Calculated properties

Crystal & Space group & Functional & Bulk modulus [GPa] \\
\hline
LiCdInTe$_2$Se & P1 & HSE06 & 30 \\